Simulation summary

Mo₂SiS in P6̄m2, no. 187 was studied in GGA-PBE, where its formation energy from the elements equals -0.38 eV atom⁻¹.
Within r2SCAN+U fit to orders, KNiCoF6 in P42/mmc (transition: Néel) is found to have a Curie–Weiss temperature ΘCW from exchange parameters fitted to magnetic orderings of -564 K, a width of the magnon spectrum from mapping the energies of magnetic orders onto a spin model of 111 meV and a magnon velocity vm by energy-mapping analysis of 30.7 km/s.
ZrCd in P4/nmm was studied in the RPA on formation and cohesion (on PBEsol's orbitals), where its RPA cohesive energy equals 3.60 eV atom⁻¹.
Within r²SCAN, BeMgK₂F₆ in Fm3̄m, no. 225 is found to have a V/N of 11.2 Å³/atom.
Within HSE, Mn₅P₂Te₂ in P3̄m1, no. 164 is found to have a computed Eg of 1.09 eV.
HfCu₂N₂ in P3̄m1, no. 164 was studied in HSE, where its V/N equals 11.0 Å³/atom.
ThCa₂Si₆ in P3̄m1, no. 164 was studied in r²SCAN, where its V/N equals 22.3 Å³/atom.
Cd₄KP₃ in R3̄m, no. 166 was studied in r2SCAN+rVV10, where its density equals 5.02 g/cc, its energy above the lowest-energy combination of other phases equals -32 meV atom⁻¹ and its cohesive energy of the solid equals 2.40 eV atom⁻¹.
Na2Ga2SnS6 in Fdd2 was studied in r2SCAN+rVV10, where its density equals 3.15 g/cc and its cohesive energy of the solid equals 3.68 eV atom⁻¹. Experimentally, Na2Ga2SnS6 (Fdd2) has a density of 3.052 g/cm³ (α, orthorhombic, X-ray density).
Within r2SCAN+rVV10, K2PtS2 in Immm is found to have a density of 4.74 g/cc, an energy above the lowest-energy combination of other phases of -129 meV atom⁻¹ and a cohesive energy of the solid of 3.94 eV atom⁻¹.
Within r²SCAN, RuZrSi in P6̄2m, no. 189 is found to have a total magnetic moment per atom of 0.00 μB per atom.
RhFeF₈ in C2/m, no. 12 was studied in r²SCAN, where its formation energy from the elements equals -1.95 eV atom⁻¹.
Within r²SCAN, Mn₂RbAsPo in Cmcm, no. 63 is found to have a V/N of 29.3 Å³/atom.
Within GGA-PBE, GaZnCsF₆ in Imma, no. 74 is found to have a formation energy from the elements of -2.62 eV atom⁻¹.
Re₂UC₂ in P3̄m1, no. 164 was studied in r²SCAN, where its maximum local magnetic moment equals 1.44 Bohr magnetons, its magnetisation μ0M equals 0.00 T, its absolute spin polarisation at the Fermi level equals 0.0 % and its magnetic energy difference ΔE = E_other − EFM (lowest-energy other order) equals -7.2 meV per magnetic atom.
Within HSE, BiIrTi in F4̄3m, no. 216 is found to have a computed Eg of 1.38 eV.